Calculated properties

1. one Mo atom on free-standing monolayer h-BN with a six-atom hole (one ring) whose 6 rim atoms each carry one H: r2SCAN+rVV10 (remark: this method missed its lab check; the top is a crossing of two electronic states) penetration transition-state energy vs. free atom 0.46 eV, relative energy of the pass-through transition state (zero: Mo atom in its bulk) 6.46 eV, energy difference between the penetration transition state and an adatom on the pristine sheet, positive if the transition state is higher 0.71 eV
2. one Nb adatom on free-standing graphene with a V2(H)4 divacancy, i.e. one H bonded to each of the 4 rim atoms: r2SCAN+rVV10 (remark: this method missed its lab check) penetration transition-state energy vs. free atom -1.82 eV, relative energy of the pass-through transition state (zero: Nb atom in its bulk) 4.95 eV, energy difference between the penetration transition state and an adatom on the pristine sheet, positive if the transition state is higher -0.57 eV
3. one Mg atom on a substrate-free 1T-SnS2 single layer with an isolated S vacancy in the upper atomic plane of S: r2SCAN+rVV10 (remark: this method missed its lab check) penetration transition-state energy vs. free atom -1.71 eV, relative energy of the pass-through transition state (zero: Mg atom in its bulk) 0.10 eV, energy difference between the penetration transition state and an adatom on the pristine sheet, positive if the transition state is higher 0.64 eV
4. one Ir atom on free-standing monolayer 1H-MoSe2 with a vacancy of one Mo and three of its Se neighbours (cut from the upper face): rev-vdW-DF2 on r2SCAN+rVV10 geometries (remark: the same calculation in r2SCAN+rVV10 missed its lab check; the top is a crossing of two electronic states) penetration transition-state energy vs. free atom -7.75 eV, energy difference between the penetration transition state and an adatom on the pristine sheet, positive if the transition state is higher -4.59 eV
5. one Co atom on free-standing monolayer 1T-PtSe2 with one Pt vacancy: r2SCAN+rVV10 (remark: this method missed its lab check; may not be converged) penetration transition-state energy vs. free atom -2.29 eV, relative energy of the pass-through transition state (zero: Co atom in its bulk) 2.60 eV, energy difference between the penetration transition state and an adatom on the pristine sheet, positive if the transition state is higher 0.02 eV
6. single In atom on free-standing ML 1H-WSe2 with a pair of nearest-neighbour vacant Se columns: RPBE on r2SCAN+rVV10 geometries (remark: the same calculation in r2SCAN+rVV10 missed its lab check; the highest hop lies on one face, not in the crossing) penetration transition-state energy vs. free atom -0.68 eV, energy difference between the penetration transition state and an adatom on the pristine sheet, positive if the transition state is higher -0.58 eV
7. one Ir atom on free-standing monolayer 1T-PtS2 with two S vacancies, one in each face and as close as they can be: rev-vdW-DF2 on r2SCAN+rVV10 geometries (remark: the same calculation in r2SCAN+rVV10 missed its lab check; the empty opening is metastable) penetration transition-state energy vs. free atom -4.06 eV, energy difference between the penetration transition state and an adatom on the pristine sheet, positive if the transition state is higher -0.15 eV
8. one Nb atom on a substrate-free 1T-HfSe2 single layer with an isolated Se vacancy in the upper atomic plane of Se: rev-vdW-DF2 on r2SCAN+rVV10 geometries (remark: the same calculation in r2SCAN+rVV10 missed its lab check; may not be converged) penetration transition-state energy vs. free atom -3.36 eV
9. one P atom on free-standing monolayer h-BN with a single B vacancy: rev-vdW-DF2 on r2SCAN+rVV10 geometries (remark: r2SCAN+rVV10 missed the one such barrier measured; partly strain, at r2SCAN+rVV10's lattice constant) energy of the membrane-crossing transition state relative to the separated atom and sheet -6.48 eV, energy relative to an adatom on the pristine sheet (at the transition state for passing through) -6.32 eV
10. one Rh atom on a substrate-free 1T-PtSe2 single layer with an isolated Se vacancy in the upper atomic plane of Se: HSE06+rVV10 on r2SCAN+rVV10 geometries (remark: the same calculation in r2SCAN+rVV10 missed its lab check) penetration transition-state energy vs. free atom -2.26 eV, energy difference between the penetration transition state and an adatom on the pristine sheet, positive if the transition state is higher 0.22 eV
11. single Ca atom on free-standing ML 1H-MoS2 with a pair of nearest-neighbour vacant S columns: r2SCAN+rVV10 (remark: this method missed its lab check) penetration transition-state energy vs. free atom -0.64 eV, relative energy of the pass-through transition state (zero: Ca atom in its bulk) 1.59 eV, energy difference between the penetration transition state and an adatom on the pristine sheet, positive if the transition state is higher 1.12 eV
12. one K atom on free-standing monolayer 1T-PtSe2 with one Se vacancy in the upper face: rev-vdW-DF2 on r2SCAN+rVV10 geometries (remark: the same calculation in r2SCAN+rVV10 missed its lab check; may not be converged) penetration transition-state energy vs. free atom 1.27 eV, energy difference between the penetration transition state and an adatom on the pristine sheet, positive if the transition state is higher 3.06 eV
13. one Nb atom on free-standing monolayer h-BN with a four-atom hole (one N and its three neighbours) whose 6 rim atoms each carry one H: HSE06+rVV10 on r2SCAN+rVV10 geometries (remark: the same calculation in r2SCAN+rVV10 missed its lab check) penetration transition-state energy vs. free atom 0.01 eV, energy difference between the penetration transition state and an adatom on the pristine sheet, positive if the transition state is higher 0.93 eV
14. isolated Nb atom on a suspended pristine GaS monolayer: RPBE on r2SCAN+rVV10 geometries (remark: the same calculation in r2SCAN+rVV10 missed its lab check; the top is a crossing of two electronic states; the highest hop lies on one face, not in the crossing) penetration transition-state energy vs. free atom -0.92 eV
15. one Hf atom on free-standing monolayer h-BN with a four-atom hole (one N and its three neighbours) whose 6 rim atoms each carry one H: r2SCAN+rVV10 (remark: this method missed its lab check) penetration transition-state energy vs. free atom 0.12 eV, relative energy of the pass-through transition state (zero: Hf atom in its bulk) 6.81 eV, energy difference between the penetration transition state and an adatom on the pristine sheet, positive if the transition state is higher 0.98 eV
16. one In atom on free-standing monolayer 1T-PtSe2 with one Se vacancy in the upper face: rev-vdW-DF2 on r2SCAN+rVV10 geometries (remark: the same calculation in r2SCAN+rVV10 missed its lab check; may not be converged; the highest hop lies on one face, not in the crossing) penetration transition-state energy vs. free atom -1.25 eV, energy difference between the penetration transition state and an adatom on the pristine sheet, positive if the transition state is higher 0.41 eV
17. one Ti adatom on freestanding perfect 1H-MoS2 monolayer with the in-plane lattice expanded by 6% biaxially: rev-vdW-DF2 on r2SCAN+rVV10 geometries (remark: the same calculation in r2SCAN+rVV10 missed its lab check; may not be converged; the highest hop lies on one face, not in the crossing) penetration transition-state energy vs. free atom -2.79 eV
18. one Ir atom on free-standing pristine monolayer GaSe: rev-vdW-DF2 on r2SCAN+rVV10 geometries (remark: the same calculation in r2SCAN+rVV10 missed its lab check; may not be converged) penetration transition-state energy vs. free atom -2.12 eV
19. isolated Hf atom on a suspended pristine GaS monolayer: HSE06+rVV10 on r2SCAN+rVV10 geometries (remark: the same calculation in r2SCAN+rVV10 missed its lab check; may not be converged; the highest hop lies on one face, not in the crossing) penetration transition-state energy vs. free atom -0.89 eV
20. Zr on free-standing graphene with an O_4 divacancy (O substituting rim carbons): rev-vdW-DF2 on r2SCAN+rVV10 geometries (remark: the same calculation in r2SCAN+rVV10 missed its lab check) penetration transition-state energy vs. free atom -4.36 eV, energy difference between the penetration transition state and an adatom on the pristine sheet, positive if the transition state is higher -2.21 eV
21. single Fe atom on free-standing monolayer 1H-WSe2 with a V_WSe3 vacancy complex (one W and three neighbouring Se, cut from the upper face): RPBE on r2SCAN+rVV10 geometries (remark: the same calculation in r2SCAN+rVV10 missed its lab check; the top is a crossing of two electronic states) penetration transition-state energy vs. free atom -4.46 eV, energy difference between the penetration transition state and an adatom on the pristine sheet, positive if the transition state is higher -3.63 eV
22. isolated Br atom on unsupported monolayer WS2 (1H phase) with one upper-surface S vacancy: r2SCAN+rVV10 (remark: r2SCAN+rVV10 missed the one such barrier measured; bonds of the sheet break open) energy of the membrane-crossing transition state relative to the separated atom and sheet 6.36 eV, energy relative to ½ Br2 (at the transition state for passing through) 7.52 eV
23. one Re atom on free-standing graphene with a single C vacancy whose 3 rim atoms are replaced by N: RPBE on r2SCAN+rVV10 geometries (remark: the same calculation in r2SCAN+rVV10 missed its lab check; a second code binds it more weakly) penetration transition-state energy vs. free atom -1.50 eV
24. lone iron atom on a free-standing one-layer 1T-PtS2 membrane with two S vacancies, one in each face and as near each other as possible: rev-vdW-DF2 on r2SCAN+rVV10 geometries (remark: the same calculation in r2SCAN+rVV10 missed its lab check; the empty opening is metastable) penetration transition-state energy vs. free atom -3.47 eV, energy difference between the penetration transition state and an adatom on the pristine sheet, positive if the transition state is higher -1.17 eV
25. single K atom on freestanding pristine monolayer HfSe2 in the 1T phase: HSE06+rVV10 on r2SCAN+rVV10 geometries (remark: the same calculation in r2SCAN+rVV10 missed its lab check; may not be converged) penetration transition-state energy vs. free atom 3.84 eV
26. one Pt atom on free-standing monolayer graphene with a pore from four removed atoms (one C and its three nearest neighbours) edged by 6 atoms each bearing one H: rev-vdW-DF2 on r2SCAN+rVV10 geometries (remark: the same calculation in r2SCAN+rVV10 missed its lab check; an electronic state is unsure) penetration transition-state energy vs. free atom -2.67 eV, energy difference between the penetration transition state and an adatom on the pristine sheet, positive if the transition state is higher -0.81 eV
27. individual Fe atom on substrate-free graphene with an isolated C monovacancy: rev-vdW-DF2 on r2SCAN+rVV10 geometries (remark: the same calculation in r2SCAN+rVV10 missed its lab check; an electronic state is unsure) penetration transition-state energy vs. free atom -4.52 eV, energy difference between the penetration transition state and an adatom on the pristine sheet, positive if the transition state is higher -3.98 eV
28. one Ru atom on free-standing monolayer 1H-WSe2 with one W vacancy: r2SCAN+rVV10 (remark: this method missed its lab check; the saddle is unconfirmed) penetration transition-state energy vs. free atom -4.44 eV, relative energy of the pass-through transition state (zero: Ru atom in its bulk) 2.23 eV, energy difference between the penetration transition state and an adatom on the pristine sheet, positive if the transition state is higher -2.27 eV
29. single In atom on free-standing graphene with a six-atom vacancy (one ring removed) whose 6 edge atoms are each terminated by one F: RPBE on r2SCAN+rVV10 geometries (remark: the same calculation in r2SCAN+rVV10 missed its lab check; may not be converged) penetration transition-state energy vs. free atom 0.15 eV, energy difference between the penetration transition state and an adatom on the pristine sheet, positive if the transition state is higher 0.51 eV
30. one tin atom on an unsupported, defect-free monolayer of 1H-MoTe2: HSE06+rVV10 on r2SCAN+rVV10 geometries (remark: the same calculation in r2SCAN+rVV10 missed its lab check; the top is a crossing of two electronic states) penetration transition-state energy vs. free atom 0.79 eV
31. single Sb atom on free-standing graphene with a six-atom vacancy (one ring removed) whose 6 edge atoms are each terminated by one F: RPBE on r2SCAN+rVV10 geometries (remark: the same calculation in r2SCAN+rVV10 missed its lab check; the highest hop lies on one face, not in the crossing) penetration transition-state energy vs. free atom 1.91 eV, energy difference between the penetration transition state and an adatom on the pristine sheet, positive if the transition state is higher 1.82 eV
32. Pt/GaS monolayer with one upper-face S monovacancy (one Pt atom, no substrate): RPBE on r2SCAN+rVV10 geometries (remark: the same calculation in r2SCAN+rVV10 missed its lab check; the path crosses beside the opening) penetration transition-state energy vs. free atom -1.89 eV, energy difference between the penetration transition state and an adatom on the pristine sheet, positive if the transition state is higher 0.65 eV